Fe2CoPt3, slab model of the (010) surface, film thickness ca. 11 Å, Miller indices {110} in the underlying tetragonal lattice, Cu substitution at the outermost Fe positions; PBEsol; work function: 5.11 eV
AgAs2 (P21/c), (001) surface, 3.9 Å thick film; mTASK; work function: 4.89 eV
LaIrSn3, slab model of the (100) surface, roughly 10 angstroms thick, using the ordered phase's crystallographic axes; PBEsol; work function: 4.15 eV
Ir2Co (C2/m), (100) surface, 14.0 Å thick film; BLYP; work function: 4.54 eV
IrAg2CuAl4 (P3m1), (11-20) surface, 6.3 Å film; r2SCAN (remark: doubtful: the cells may differ in a second way, such as a distortion that only some of them made, so their differences needn't come from the stated change); work function: 4.64 eV
Ti3MoPt (Cmcm), (010) surface, 7.9 Å film; r2SCAN; work function: 3.85 eV
Sc3RuGa2Al3 (P-62m), (10-10) surface, 22.9 Å thick film; PBEsol; work function: 3.65 eV
Ta6VFe (I4/mmm), (100) surface, 11.2 Å thick film; PBEsol; work function: 4.73 eV
HfAuN (I4/mmm), (100) surface, 7.7 Å thick film; HSE06 (remark: doubtful: this k-mesh is coarse for a metal); work function: 3.72 eV
Mn2AsSb (P-6m2), (11-20) surface, 5.6 Å film; HSE06; work function: 4.41 eV
MgNi2In4 (R-3m), (10-11) surface, 7.4 Å film; HSE12s; work function: 4.01 eV
OsSbTe (P21/c), (010) surface, 9.8 Å thick film; optB88-vdW; work function: 4.62 eV
In2Ga4Te3S3, tellurium-site antimony (Sb_{Te}) (next to 3 Ga) in a sheet, 1-in-9 replacement; PBEsol (remark: doubtful); work function: 5.40 eV
PtAuAg2 (C2/m), (010) surface, 4.2 Å thick film; r2SCAN; work function: 4.61 eV
MgY2Sc (P4/mmm), (110) surface, 5.0 Å film; PBEsol; work function: 2.96 eV
Nb5In2 (C2/m), (100) surface, 9.9 Å thick film; r2SCAN+SOC; work function: 3.70 eV
SnBiSbTe4, Pb substituting for Bi in a sheet, 1 in 4; r2SCAN; work function: 5.20 eV
ZrBi (P213), (001) surface, 11.5 Å thick film; LDA; work function: 4.33 eV
TiSnSSe3, neutral Se vacancy (site 5 of 6) in a sheet, 36-atom cell; PBEsol (remark: doubtful); work function: 5.45 eV
Pd6InBi2, (10-10) film, about 13 Å thick (on the ordered crystal's own axes); r2SCAN; work function: 4.34 eV
LaPtPdIn (P63mc), (10-10) surface, 4.0 Å film; r2SCAN+SOC; work function: 3.15 eV
BaZnIn3 (I4mm), (100) surface, 7.1 Å thick film; PBEsol+D3(BJ); work function: 3.59 eV
RuRhCoAl (P3m1), (11-20) surface, 5.4 Å thick film; HSE06; work function: 4.18 eV
Au4Ag3In2 (C2/m), (100) surface, 8.8 Å thick film; HSE06; work function: 4.19 eV
CrMoCN (P-3m1), (11-20) surface, 4.1 Å thick film; SG4; work function: 4.17 eV
Pt6Ni5P (Immm), (001) surface, 11.5 Å thick film; HSE06 (remark: doubtful: the run may have ended in a false, metastable or unconverged electronic or spin state); work function: 4.91 eV
ordered Ta0.5Nb0.5Au (Cmm2), (010) surface, 4.2 Å thick film; PBEsol; work function: 4.65 eV
Au2Ag8In (C2/m), (001) surface, 18.7 Å thick film; SOGGA; work function: 4.34 eV
Cu2Sb3 (R-3c), (10-11) surface, 5.6 Å thick film; PBEsol; work function: 4.55 eV
SrScP, slab model of the (100) surface, approximately 10 Å thick, indexed in the ordered unit cell, with Zr on the outermost Sc sites; HSE06; work function: 3.35 eV
NpOSe (P4/nmm), (100) surface, 9.5 Å thick film; SOGGA (remark: doubtful); work function: 4.43 eV
TiTaCo2 (P4/mmm), (110) surface, 8.0 Å thick film; PBEsol; work function: 4.38 eV